The reaction MoO2Br2 → MoO2Br2* (in which the surface's Si-N bond parts) at a full inhibitor layer of acetic acid (bound by AcOH + NH2* → C2H3O2* + NH3; 4.3 per nm²), less one molecule per cell, on a-Si3N4 with 4.3 NH2/nm² and 4.3 NH/nm² (lateral cell area 1.16 nm², under 10 Pa of gas) was studied in transition-state theory on optB88-vdW//r2SCAN+rVV10 (remark: not checked against measurements; its edge-sharing tetrahedra may be unusually reactive; one patch of a glass that a learned potential made; the product can fall back, so it assumes a further step that takes 1 s; the slab has a lower form; with estimated vibrations), where its log10 of net reaction events per site per second at 250 °C, disregarding competing reactions equals -1.1, its log10 of net reaction events per site per second at 400 °C, disregarding competing reactions equals -3.8 and its log10 of net reaction events per site per second at 550 °C, disregarding competing reactions equals -5.6. Within transition-state theory on r2SCAN+rVV10, the reaction [C6H6N]* + MoO2Cl2 → Cl* + [C6H6N]MoO2Cl at a full inhibitor layer of aniline (bound by aniline + OH* → C6H6N* + H2O; 2.7 per nm²) on amorphous TiO2 with 4.1 OH per nm² (1.46 nm² cell, gas at 10 Pa) (remark: not checked against measurements; an unconfirmed saddle; one patch of a glass that a learned potential made; with estimated vibrations) is found to have a log10 of net reaction events per site per second at 250 °C, disregarding competing reactions of 4.0, a log10 of net reaction events per site per second at 400 °C, disregarding competing reactions of 3.7 and a log10 of net reaction events per site per second at 550 °C, disregarding competing reactions of 3.1. The reaction C6H6N* + H2O → aniline + OH* at a full inhibitor layer of aniline (bound by aniline + OH* → C6H6N* + H2O; 3.9 per nm²) on amorphous Ta2O5 with 4.7 OH per nm² (1.27 nm² cell, gas at 10 Pa) was studied in transition-state theory on HSE06-D3(BJ)//r2SCAN+rVV10 (remark: r2SCAN+rVV10 missed its lab check on layers' densities and losses; one patch of a glass that a learned potential made; the loss may only thin the layer; the slab has a lower form), where its log10 of net reaction events per site per second at 150 °C, disregarding competing reactions equals 2.3, its log10 of net reaction events per site per second at 250 °C, disregarding competing reactions equals 2.7, its log10 of net reaction events per site per second at 350 °C, disregarding competing reactions equals 2.4 and its log10 of net reaction events per site per second at 450 °C, disregarding competing reactions equals 2.2. The reaction Ti(NMe2)4 → C8H23N4Ti* + H* (by C-H scission; Ti(NMe2)4 = tetrakis(dimethylamido)titanium) at a full inhibitor layer of bis(dimethylamino)dimethylsilane (bound by SiMe2(NMe2)2 → SiC6H17N2* + ½ H2; 1.9 per nm²) on bare Ru(0001) slab (lateral cell area 1.57 nm², under 10 Pa of gas) was studied in transition-state theory on rev-vdW-DF2//r2SCAN+rVV10 (remark: not checked against measurements; assumes that the H is carried off; the inhibitors move aside, over an unknown barrier; with estimated vibrations), where its log10 of net reaction events per site per second at 150 °C, disregarding competing reactions equals -15.5, its log10 of net reaction events per site per second at 250 °C, disregarding competing reactions equals -13.9 and its log10 of net reaction events per site per second at 350 °C, disregarding competing reactions equals -12.7.